Simulation summary

reaction Rh(Cp)* → Rh(cyclo[CCHCHCHCH])* + H* on Rh(211)
functional: rev-vdW-DF2
remark: this method puts whole depositions too far uphill
energy change of the surface reaction, each species adsorbed on its own: 0.17 eV

the gas-phase reaction CH2CHNCH2 → CH2NH + C2H2
functional: optB88-vdW//PBE0-D3(BJ)
remark: not checked against measurements
molar enthalpy of reaction at 298 K: 167.8 kJ/mol

monolayer WSe2 on a polar monolayer of α-In2Se3-type Ga2Se3, 2×2 on √3×√3 cells, rotated by 30°, the polar layer strained to fit, as the polar layer's dipole switches from away from WSe2 to toward it
functional: HSE06 on r2SCAN+rVV10 geometries
remark: not checked against measurements
shift of the WSe₂ valence band maximum relative to that of the polar layer: -1.226 eV
change in conduction band offset (WSe₂ CBM minus polar-layer CBM): -1.237 eV
change in the interlayer electrostatic potential offset (mean over WSe₂ atoms minus mean over polar-layer atoms): 1.214 V

anatase cell of 8 TiO₂ units with 1 Al and 1 Ta occupying Ti positions, lowest in energy of the arrangements tried, cell shape and volume relaxed
functional: LDA
remark: the same calculation in r2SCAN+rVV10 missed its lab check; these methods wrongly put other TiO2 phases below rutile
energy relative to rutile: -30.2 meV per formula unit

elementary step SiF₃CH₃* → SiF₂CH₃* + F* on the Si-terminated (011) surface of PtSi (axes b < a < c)
functional: r2SCAN+rVV10//rev-vdW-DF2
remark: the same calculation in rev-vdW-DF2 missed its lab check
energy barrier for the surface reaction from the adsorbed initial state: 0.93 eV
transition-state energy relative to the gas-phase reactant: 0.59 eV

hydroxylated α-cristobalite SiO₂(101) with 4.9 single silanols per nm², reaction O-Ru(C5H5)* + N2H4 → O-Ru(NHNH2)* + CpH (co-reactant's ligand exchange; following O-H* + RuCp2 → O-Ru(C5H5)* + CpH; the grafted Ru is bonded to one O and one OH of the surface), lateral cell area of 1.63 nm²
functional: transition-state theory on rev-vdW-DF2//r2SCAN+rVV10
remark: r2SCAN+rVV10 missed its lab check on barriers; a spin crossing wasn't calculated; the products lie above the transition state
log10 of the reaction rate per free site in s⁻¹ from the gas at 1 Torr and 400 °C: 4.7
log₁₀ of the first-order rate constant for reaction from the adsorbed state, in s⁻¹, at 100 °C: -0.2
log₁₀ of the first-order rate constant for reaction from the adsorbed state, in s⁻¹, at 200 °C: 2.7
log₁₀ of the first-order rate constant for reaction from the adsorbed state, in s⁻¹, at 300 °C: 4.6
log₁₀ of the first-order rate constant for reaction from the adsorbed state, in s⁻¹, at 400 °C: 5.9

reactant complex of the gas-phase insertion Ni(tmeda)Cl2 + SiH2 → Ni(SiH2Cl)(tmeda)Cl, triplet; tmeda: tetramethylethylenediamine
functional: PBE0-D3(BJ)//ωB97X-D3(BJ)
remark: not checked against measurements
H_rel (298 K, separated reactants as zero): -128.6 kJ/mol

α-phase Al₂O₃(0001) surface after hydroxylation, with an areal density of bridging OH of 15.3 nm⁻², reaction O-H* + Ir(acac)3 → O-Ir(acac)2* + Hacac (first ligand exchange), lateral cell area of 1.37 nm²
functional: rev-vdW-DF2//r2SCAN+rVV10
remark: r2SCAN+rVV10 missed its lab check on barriers; a higher saddle may lie on the way; crowded by its periodic images
activation energy from the adsorbed state: 1.26 eV
energy barrier of the reverse surface reaction, from adsorbed products: 0.02 eV

AlN (wurtzite), La content 33.3% of cation sites, (0001) film, +2% biaxial strain, one Al₃₂La₁₆N₄₈ SQS, single-domain
functional: r2SCAN+rVV10
clamped-ion piezoelectric constant e33: -0.66 C/m2
e33^int: 1.99 C/m2
C33 at fixed internal atomic coordinates: 325 GPa

β-Si3N4(0001) with 6.0 NH2 and 6.0 NH per nm², gain peak (mostly the antisymmetric N-H stretch of hydrogen-bonded NH2 bonded to Si) in the infrared difference spectrum (after less before, reacting groups only, field normal to the surface, 20 cm-1 line width) of the step N-MoF5* + N2H4 → N-MoF4(NHNH2)* + HF (earlier: MoF6 binds at N-H and loses F as HF; one surface proton had also moved), 1.5 nm² cell
functional: r2SCAN+rVV10
remark: not checked against measurements; the product may have lower forms
gain in integrated IR intensity per cell, taken as that of one line of matching height: 25 km/mol

Ga vacancy decorated with 2 H near the a-Al₂O₃/a-InGa₃Zn₂O₈ heterointerface, 2.2 Å deep in a-InGa₃Zn₂O₈, measured from interface 1
functional: r²SCAN
remark: one site in one model; the glass itself may hold the carrier; includes a wider rearrangement of the stack; the same calculation in HSE06 missed its lab check
(+2/+1) charge transition level above the VBM of amorphous InGa₃Zn₂O₈: 0.35 eV
(+1/-1) charge transition level above the VBM of amorphous InGa₃Zn₂O₈: 0.35 eV

silicon (100)-(2×1) with a single hydrogen on each dimer atom, etch step (*Si)2(*SiH)SiF + HF(g) + H2O(g) → (*Si)2SiF2 + *SiH2 + H2O(g) (HF breaking the Si-Si dimer bond, with H2O as the proton's relay), A = 1.18 nm² per surface cell
functional: transition-state theory on ωB97M-V//r2SCAN+rVV10 with a CCSD(T) cluster correction
remark: r2SCAN+rVV10 missed its lab check on barriers
log10 of the first-order rate constant in s⁻¹ for reaction of the adsorbed reactant at 25 °C: -8.8
log10 of the first-order rate constant in s⁻¹ for reaction of the adsorbed reactant at 250 °C: -0.3
log10 of the first-order rate constant in s⁻¹ for reaction of the adsorbed reactant at 600 °C: 4.2